[DFT-r2SCAN] CuV2O6 (space group P21/c), (001) surface (remark: may be polar): specific surface energy = 1.0 J/m^2
[DFT-PBEsol] Ga5Al3TiO14 (space group P1), (01-1) surface: specific surface energy = 1.3 J/m^2
[DFT-PBEsol] ZrAg6Al2 (space group I4/mmm), (107) surface: specific surface energy = 1.3 J/m^2
[DFT-r2SCAN] Sr4La5In5Ta2O24 (space group P-1), (100) surface: specific surface energy = 1.2 J/m^2
[DFT-r2SCAN] Zn₂Ge₃O₈ (space group #31), (001) facet (remark: may be polar): specific surface energy = 1.1 J/m^2
[DFT-PBEsol] Ni₆CuZnN₂ (space group #221), (111) facet, spin polarization neglected: specific surface energy = 1.9 J/m^2
[DFT-r2SCAN] Pt₂AuAl (space group #127), (110) facet (remark: perhaps lowered by a distortion): specific surface energy = 1.7 J/m^2
[DFT-r2SCAN] CaLaGe₃ (space group #70), (134) facet: specific surface energy = 0.7 J/m^2
[DFT-r2SCAN] Ba₂NiGe₂ (space group #65), (110) facet, spin polarization neglected: specific surface energy = 0.5 J/m^2
[DFT-r2SCAN] Zr5Pt2In4 (space group Pnnm), (101) surface: specific surface energy = 1.6 J/m^2
[DFT-PBEsol] La₄NiBi₂ (space group #122), (101) facet, spin polarization neglected: specific surface energy = 0.8 J/m^2
[r²SCAN+rVV10] K2PbSnIBrCl4 (space group P-1), (011) surface: specific surface energy = 0.2 J/m^2
[DFT-r2SCAN] V-phase Sc₂AlSi₂, (211) facet: specific surface energy = 1.4 J/m^2
[r²SCAN+rVV10] NaZr4Ga2N2 (space group P3m1), (0001) surface: specific surface energy = 0.4 J/m^2
[DFT-r2SCAN] SrRhSn₄ (space group #63), (010) facet: specific surface energy = 0.5 J/m^2
[DFT-r2SCAN] MoAlSi (space group #5), (201̄) facet: specific surface energy = 2.1 J/m^2
[DFT-r2SCAN] Y₂O₂(CO₃) (yttrium dioxycarbonate) (space group #15), (201̄) facet (remark: may be polar): specific surface energy = 1.2 J/m^2
[DFT-r2SCAN] Tl₂HfO₃ (space group #62), (100) facet: specific surface energy = 0.3 J/m^2
[r²SCAN+rVV10] chalcopyrite zinc tin diarsenide, (101) facet: specific surface energy = 0.8 J/m^2
[DFT-r2SCAN] Ca2AlNbO6 (space group R-3), (11-20) surface: specific surface energy = 1.4 J/m^2
[DFT-r2SCAN] Ta₄Rh₁₃Pt₃ (space group #123), (001) facet: specific surface energy = 2.0 J/m^2
[DFT-r2SCAN] CaYO(BO3) (space group Pnma), (110) surface: specific surface energy = 0.9 J/m^2
[DFT-PBEsol] Ta₃VAsP₃ (space group #25), (111) facet: specific surface energy = 2.5 J/m^2
[DFT-r2SCAN] SrCaZrTiN₄ (space group #99), (110) facet: specific surface energy = 1.4 J/m^2
[DFT-r2SCAN] CdZnO₂ (space group #166), (101̄7) facet: specific surface energy = 1.0 J/m^2
[r²SCAN+rVV10] VO(NO₃)₃ (space group #14), (111) facet: specific surface energy = 0.1 J/m^2
[DFT-r2SCAN] Rb₂BeSiO₄ (space group #186), (101̄0) facet, terminated at a different atomic plane (remark: may be polar): specific surface energy = 1.1 J/m^2
[DFT-r2SCAN] PtCu (space group Fd-3m), (100) surface: specific surface energy = 1.9 J/m^2
[DFT-r2SCAN] MgZnO₂ (space group #141), (105) facet: specific surface energy = 1.2 J/m^2
[DFT-r2SCAN] Ag4MgCd8In3Se15I (space group Pm), (11-2) surface: specific surface energy = 0.4 J/m^2
[DFT-r2SCAN] Sr(HF₂)₂ (space group #70), (120) facet: specific surface energy = 0.4 J/m^2
[DFT-r2SCAN] V₄Ru₂Pt₃ (space group #139), (001) facet: specific surface energy = 1.5 J/m^2